Simulation summary

The reaction O-H* + AlMe2(OiPr) → O-AlMe(OiPr)* + CH4 (AlMe2(OiPr) = isopropoxodimethylaluminium) on amorphous SiO2 with 4.1×10¹⁴ OH/cm² (1.45 nm² supercell) was studied in ωB97M-V//r²SCAN+rVV10 (remark: r2SCAN+rVV10 missed its lab check on barriers; one patch of a glass that a learned potential made; the slab has a lower form), where its transition-state energy relative to the separated reactants equals -0.94 eV.